## KAuS (Pnma)
HSE06 results
calculated band gap: 3.00 eV

## Hf4FeNi (P4/mmm, tetragonal)
r2SCAN results
lowest optical phonon at the zone centre (negative if imaginary): 47.04 cm⁻¹

## CdSiF6 (R-3, rhombohedral), biaxially strained by -1% in the (10-10) plane
GLLB-SC results
calculated smallest direct gap: 9.339 eV

## YGaAl2N4 (Cm, monoclinic)
r2SCAN results
volume: 12.5 Å³ per atom

## TaMo4 (R-3m)
PBEsol results
energy of formation: -0.10 eV per atom

## WO3 (P-421m, tetragonal), biaxially strained by -0.75% in the (001) plane
r2SCAN results
lowest optical phonon at the zone centre (negative if imaginary): -79.36 cm⁻¹

## La2ScSn2 (Immm)
PBEsol results
resistivity at 300 K: 55.9 μΩ cm

## Sr6ZrO8 (Fm-3m)
r2SCAN results
lowest optical phonon at the zone centre (negative if imaginary): 70.00 cm⁻¹
mean electronic relative permittivity: 3.387
long-wavelength refractive index (mean over directions): 1.841
birefringence (extraordinary less ordinary index): 0.000

## TiTa5 (C2/m)
r2SCAN results
remark: without LO-TO splitting
top optical phonon: 188 cm⁻¹

## PbSeS (Ima2, orthorhombic)
PET-MAD-S 1.6 (machine-learned potential) results
volume: 25.7 Å³ per atom

## Sc4AsSb3 (Cmmm, orthorhombic)
PBEsol results
volume: 23.2 Å³ per atom

## LiTaOsPb (F-43m)
mBEEF results
calculated smallest direct gap: 1.605 eV